DFT results

[r2SCAN] YbPd5Ga2 (space group I4/mmm): nearest neighbours (Pd–Ga) = 2.56 Å, nearest neighbours (Yb–Pd) = 2.92 Å
[r2SCAN] Ce2NpN2Se2 (space group C2/m): nearest neighbours (Np–N) = 2.09 Å, nearest neighbours (Ce–N) = 2.41 Å, nearest neighbours (Np–Se) = 2.93 Å